Calculated properties

MACE-MPA-0 (machine-learned potential) predicts that Hg<sub>2</sub>BeS<sub>2</sub>Se (space group P3m1, trigonal) (remark: without LO-TO splitting) has a top zone-centre optical mode of 560 cm^-1.
PET-OMAD-S (machine-learned potential) gives MgLi<sub>2</sub>Sb (space group P4/mmm, tetragonal) (same cell size and shape as Li<sub>2</sub>MgBi) (remark: without LO-TO splitting) a top zone-centre optical mode of 297 cm^-1.
PBE+D3(BJ) gives 1T-SnSe2 (space group P-3m1) (+1.5% biaxial strain in the (0001) plane) (remark: without LO-TO splitting) a top zone-centre optical mode of 231 cm^-1.
PET-MAD-S 1.6 (machine-learned potential) gives Al<sub>2</sub>LaGe<sub>2</sub> (space group P-3m1, trigonal) ((0001) in-plane biaxial strain of +1.5%) (remark: without LO-TO splitting) a top zone-centre optical mode of 278 cm^-1.
PET-MAD-S 1.6 (machine-learned potential) gives MoNbN<sub>2</sub> (space group P3m1, trigonal) (remark: without LO-TO splitting) a top zone-centre optical mode of 678 cm^-1.
PBEsol predicts that RbSbP<sub>2</sub> (space group Fd-3m, cubic) (remark: without LO-TO splitting) has a top zone-centre optical mode of 344 cm^-1.
PBEsol predicts that A15 Ta<sub>3</sub>Si (space group Pm-3n, cubic) (remark: without LO-TO splitting) has a top zone-centre optical mode of 264 cm^-1.
rigid-ion Morse (force field) gives TiGeSiO<sub>6</sub> (space group P2, monoclinic) (remark: without LO-TO splitting) a top zone-centre optical mode of 1052 cm^-1.